Simulation summary

r²SCAN+rVV10 shifted to the HSE06 gap run on CsSmMgTe3 (space group Cmcm) finished: refractive index for 589 nm light polarised parallel to the a-axis = 2.82, refractive index n along [010] at λ = 589 nm = 2.53, refractive index at 589 nm for light polarized along c = 2.70
r²SCAN+U+rVV10 shifted to the HSE06 gap run on VNp₂Cl₈ (space group C2/m) finished: principal index of refraction at λ = 589 nm with vibration direction 30° from c = 1.87, refractive index at 589 nm in a direction 35° from the a axis = 1.94, refractive index n along [010] at λ = 589 nm = 2.06
r²SCAN+U shifted to the HSE06 gap run on NiNa₂O₃ (space group Fddd) finished: refractive index for 589 nm light polarised parallel to the a-axis = 2.60, refractive index n along [010] at λ = 589 nm = 2.88, refractive index at 589 nm for light polarized along c = 2.89
r²SCAN+rVV10 shifted to the HSE06 gap run on MgTl₃Rb₃Cl₈ (space group R3̄m) finished: refractive index at 589 nm (E ⊥ c) = 1.75, refractive index at 589 nm for light polarized along c = 1.78
r²SCAN+rVV10 shifted to the HSE06 gap run on C₁₆H₁₇N₃O₂ (space group P1̄) finished: refractive index at 589 nm in a direction 22° from the a axis = 1.68, refractive index for 589 nm light polarised at an angle of 49° to the b-axis = 1.80, principal index of refraction at λ = 589 nm with vibration direction 16° from c = 1.85
r²SCAN shifted to the HSE06 gap run on Rb₂Zn(SO₄)₂·6H₂O (space group P2₁/c) finished: refractive index n for 589 nm light polarised nearly normal to the b–c plane = 1.51, refractive index n along [010] at λ = 589 nm = 1.51, principal index of refraction at λ = 589 nm with vibration direction 6° from c = 1.52 [measured: refractive index 1.4884 (at 589 nm, middle principal value, 298 K)]
r²SCAN+rVV10 shifted to the HSE06 gap run on SnCaBa₂S₄ (space group P2/m) finished: refractive index at 589 nm in a direction 9° from the a axis = 2.64, refractive index n along [010] at λ = 589 nm = 2.68, refractive index at 589 nm approximately along c* = 2.68
r²SCAN+U shifted to the HSE06 gap run on Al₃NiLa₄O₁₂ (space group I4/mmm) finished: refractive index at 589 nm (E ⊥ c) = 2.16, refractive index at 589 nm for light polarized along c = 2.30